At the G0W0@r²SCAN + r²SCAN relaxation energies level, C on Hf's site in monoclinic HfO2 (space group P21/c) (remark: an unsure finite-size correction; the host's gap may be too narrow; not converged with the cell's size; not checked against measurements) shows a (4-/2-) charge transition level above the VBM of 5.19 eV. At the DFT (r2SCAN) level, the (O_C–C_Si) defect complex in 4H-SiC (most stable geometry for each charge state) (remark: not checked against measurements) shows a (0/+) charge transition level above the VBM of 2.09 eV, a pressure dependence of the (+1/0) level above EV, d(ET − EV)/dP of 1 meV/GPa and a shift per unit pressure of the (+1/0) trap depth measured from the conduction band edge, EC − ET of 1 meV/GPa. According to r²SCAN+rVV10 with HSE06 band edges, Mgᵢ in 2H-MoS₂ (space group P6₃/mmc) (remark: a lower state may be missing; may be too deep; a charge may not be stable; only probably shallow) has a (0/+) charge transition level above the VBM of 1.39 eV and a (0/+) charge transition level below the CBM of 0.09 eV. According to hybrid DFT (HSE06), S_O in monoclinic ZrO₂ (O site with 3 Zr ligands, mean bond length 2.09 Å, net spin moment 1 μB when the charge is +1 and 0 μB when it is 0) (remark: it has rearranged away from the named sites; one charge is never the lowest (negative U)) has a (0/+) charge transition level above the VBM of 1.61 eV and a (0/+) charge transition level below the CBM of 3.68 eV. At the r²SCAN with HSE06 band edges level, Bi_Si in alpha-Si₃N₄ (space group P31c) (at the 6c position, 4 × N at ⟨d⟩ = 1.74 Å) (remark: spin-orbit coupling matters here, and is left out; a charge may not be stable; an unsure finite-size correction; the carriers may be the host's own; the host's gap may be too narrow; this method missed its lab check) shows a (4-/3-) charge transition level above the VBM of 6.01 eV, a (4-/3-) charge transition level below the CBM of 0.12 eV, a (5-/4-) charge transition level above the VBM of 6.03 eV and a (5-/4-) charge transition level below the CBM of 0.10 eV.